First-principles data

At the r²SCAN level, V3Rh3Ir2 in Immm, orthorhombic shows an Ir magnetic moment of -0.06 Bohr magnetons.
According to r²SCAN, YPd15In4 in P4/mmm, tetragonal has a ρλ product along the least favorable axis of 27.9 ×10⁻¹⁶ Ω m².
According to r²SCAN, ZrPdCuGa in F-43m, cubic has a minimum palladium–gallium bond distance d_min of 2.73 Å, a minimum zirconium–copper bond distance d_min of 2.73 Å and a minimum zirconium–palladium bond distance d_min of 2.73 Å.
According to r²SCAN+U+rVV10, KCuCoCl5 in C2/c has a Curie–Weiss temperature of -29 K.
At the r²SCAN+rVV10 level, AgHg2AlTe4 in I-42m, tetragonal shows an electron effective mass in the ab plane of 0.064 m_0 and a me*[001] of 0.072 m_0.
According to r²SCAN, the Mössbauer hyperfine parameters of 121Sb in LiSbP2O7 in P21, monoclinic has a δ(Sb) relative to InSb of -8.66 mm/s, a quadrupole coupling eQV_zz at the Sb site of 11.88 mm/s, a Vzz(Sb) of -27.1 ×10²¹ V/m² and an electric field gradient asymmetry η at the antimony nucleus of 0.18.
At the r²SCAN+U level, CeMnPuO6 in P42nm, tetragonal shows a magnetisation μ0M of 0.65 T.
According to HSE, CsNI in C2/m, monoclinic has a calculated minimum direct band gap of 4.55 eV, a calculated Eg^SOC of 4.10 eV and a calculated smallest direct gap including spin–orbit coupling (SOC) of 4.21 eV.
According to r²SCAN, CaGa2Al2 in P4/nmm, tetragonal has a volume-specific absorption cross-section σ_abs/V of a small sphere in H₂O (400–700 nm) of 8.4 μm²/μm³ and a volume-specific absorption cross-section σ_abs/V of a small sphere in H₂O (700–1350 nm) of 5.1 μm²/μm³.
At the r²SCAN level, YPdZn in C2/m, monoclinic shows an imaginary dielectric function ε2 (interband only) at 0.5 eV of 77, an imaginary dielectric function ε2 (interband only) at 0.75 eV of 51, an imaginary dielectric function ε2 (interband only) at 1 eV of 36, an imaginary dielectric function ε2 (interband only) at 1.25 eV of 31, an imaginary dielectric function ε2 (interband only) at 1.5 eV of 24 and an imaginary dielectric function ε2 (interband only) at 2 eV of 11.
According to r²SCAN, LaV3O9 in P21/m, monoclinic has a Vzz(La) of -7.22 ×10²¹ V/m², an electric field gradient asymmetry η at the lanthanum nucleus of 0.02, a magnitude of CQ(La) of 36.0 MHz and a highest nuclear quadrupole resonance frequency of lanthanum of 7.71 MHz.
At the r²SCAN+rVV10 level, NaCaSb in P-62m shows an E_f of -0.96 eV per atom.
At the r²SCAN level, V6RhSn in Pm-3, cubic shows a normalized volume derivative of the magnetic moment, (V/M)(dM/dV) of 17.1 and a bulk modulus under hydrostatic loading of 160 GPa.
According to r²SCAN+rVV10, Na2MoO2F4·H2O in P212121, orthorhombic has an E_hull of 2 meV per atom, a cohesive energy Ec of 4.42 eV per atom and a D_calc of 3.16 g cm⁻³.
According to r²SCAN, IrPt2Ga8 in C2/m, monoclinic has a number of 4p electrons per gallium atom in filled states of 2.0 and a centroid of the occupied Ga 4p PDOS (EF = 0) of -4.32 eV.
At the r²SCAN level, CaYRhAg in P4mm, tetragonal shows a Fermi-level DOS projected onto Ca 3d orbitals (per eV per Ca atom) of 0.39, a Fermi-level DOS projected onto Y 4d orbitals (per eV per Y atom) of 0.66, a Fermi-level DOS projected onto Rh 4d orbitals (per eV per Rh atom) of 0.53 and a Fermi-level DOS projected onto Ag 4d orbitals (per eV per Ag atom) of 0.036.
According to r²SCAN, BaAgF4 in I4/mcm, tetragonal has an average Bader volume of Ag of 17.6 Å³, an average Bader volume of Ba of 23.6 Å³ and an average Bader volume of F of 15.7 Å³.
According to r²SCAN + SOC, CsLiCeSe3 in P21/m, monoclinic has a r2SCAN gap with SOC of 0.95 eV.
At the r²SCAN level, strontium nitride chloride (Sr2NCl) in R-3m, rhombohedral shows a mean atoms-in-molecules (AIM) charge on Sr of 1.44 e, a mean atoms-in-molecules (AIM) charge on N of -2.01 e and a mean atoms-in-molecules (AIM) charge on Cl of -0.87 e.
According to r²SCAN, La3CuN in Pnma has a Vzz(Cu) of 1.67 ×10²¹ V/m², an electric field gradient asymmetry η at the copper nucleus of 0.22, a magnitude of CQ(Cu) of 8.89 MHz, a highest nuclear quadrupole resonance frequency of copper of 4.48 MHz, a Vzz(N) of -0.85 ×10²¹ V/m² and an electric field gradient asymmetry η at the nitrogen nucleus of 0.82.
According to r²SCAN, BaCo2Al5 in Immm (remark: metallic, and in good metals electrons carry most of the heat) has a B/G of 1.24, a longitudinal elastic wave velocity (vl) of 5.37 km/s, a shear sound velocity of 3.35 km/s, an average elastic wave velocity vm of 3.69 km/s, a Debye temperature TD of 414 K and a minimal lattice thermal conductivity (k_min) of 0.95 W m⁻¹ K⁻¹.
At the r²SCAN level, MgBe2As2 in P-3m1, trigonal shows a Vzz(Mg) of -0.104 ×10²¹ V/m², an electric field gradient asymmetry η at the magnesium nucleus of 0.00, a magnitude of CQ(Mg) of 0.500 MHz, a highest nuclear quadrupole resonance frequency of magnesium of 0.150 MHz, a Vzz(Be) of 0.064 ×10²¹ V/m² and an electric field gradient asymmetry η at the beryllium nucleus of 0.00.
According to r²SCAN, MgCu4Sb2 in P42/mnm, tetragonal has an imaginary dielectric function ε2 (interband only) at 0.5 eV of 32, an imaginary dielectric function ε2 (interband only) at 0.75 eV of 19, an imaginary dielectric function ε2 (interband only) at 1 eV of 18, an imaginary dielectric function ε2 (interband only) at 1.25 eV of 21, an imaginary dielectric function ε2 (interband only) at 1.5 eV of 33 and an imaginary dielectric function ε2 (interband only) at 2 eV of 27.
According to r²SCAN+U+rVV10, TlWH2Cl8 in P-1, triclinic has a W magnetic moment of 0.63 Bohr magnetons.